Computed values

| Crystal | Symmetry | Case | Functional | Remark | Result |
|---|---|---|---|---|---|
| Ca3NbVO8 | No. 8 | - | DFT-r2SCAN | - | density 3.594 g/cm³; mean distance to the nearest neighbour 1.894 Å; lattice constant a 10.29 Å; lattice constant b 5.687 Å; lattice constant c 6.778 Å; β of the conventional cell 114.0 ° |
| (11-20)-oriented SrCoSeO6 surface | No. 149 | t_film = 4.9 Å | DFT-PBEsol | - | largest spin moment on one atom 1.784 μB |
| (010)-oriented YSc5S6 surface | No. 12 | t_film = 16.5 Å | BEEF-vdW | - | work function 3.30 eV |
| MoPd7Rh | No. 42 | - | DFT-PBEsol | - | density of states within about 0.4 eV of the Fermi level 0.975 states/eV per atom; energy of mixing from MoPd8 and MoRh8 in the I4/mmm structure 12.48 meV/atom |
| (010)-oriented Fe5Ni surface | No. 12 | t_film = 3.6 Å | PBEsol+SOC | not the ground state | density of states within about 0.2 eV of the Fermi level 1.088 states/eV per atom; largest spin moment on one atom 2.791 μB; largest orbital moment on one atom, in size 0.069 μB |
| PbSn2ZnS4 | No. 1 | aluminum-on-zinc substitution, sublattice concentration 1/4 | DFT-r2SCAN | - | lattice constant a 3.911 Å; lattice constant b 7.000 Å; lattice constant c 8.052 Å; mean distance from the doped site to its 4 nearest neighbours 2.273 Å; change in volume per atom 0.222 % |
| Cs5H4Br | No. 12 | neutral hydrogen vacancy (site 1 of 2), supercell of 30 atoms | DFT-PBEsol | - | computed widest gap near the Fermi level 2.090 eV; computed gap between filled and empty levels 0.539 eV |
| WPt5 | No. 155 | - | DFT (LDA) | doubtful: it includes the strain energy of another functional's geometry | formation energy -0.18 eV/atom |
| (11-20)-oriented Ti4SnBiN2 surface | No. 187 | t_film = 4.8 Å | DFT-HSE06 | doubtful: the k-mesh, or the interpolation on it, may be too coarse | work function 3.77 eV |
| TaNbWMo | Cmm2 | Zr substituting for Ta, 1 in 9 | DFT-r2SCAN | doubtful | density of states within about 0.4 eV of the Fermi level 0.710 states/eV per atom |
| MgV2Cl6 | No. 12 | sheet, number of layers: 1 | SCAN+rVV10 | not the ground state | electron affinity 2.75 eV |
| HfPdCu | - | (110) film, thickness ~7 Å, Mn replacing the outermost Cu atoms | PBEsol+DMFT | - | largest lasting moment of a d shell in the paramagnet 3.400 μB; largest instantaneous moment of a d shell 3.564 μB |
| Pb5Sn2S7 | P-1 | (010) surface, 13.0 Å film | SOGGA | - | computed smallest direct gap 0.789 eV |
| YSc2In2N5 | No. 160 | silicon-on-nitrogen substitution (next to 3 In and 3 Sc), 5% Si doping | DFT-r2SCAN | - | lattice constant a 3.335 Å; lattice constant c 40.66 Å; mean distance from the doped site to its 6 nearest neighbours 2.499 Å; change in volume per atom 3.833 % |
| NaAcPb2Se2S2 | Imm2 | - | TASK | - | computed band gap 2.02 eV |
| Cs2ZnCdAs2 | No. 115 | - | DFT-HSE06 | - | volume 30.9 Å³/atom |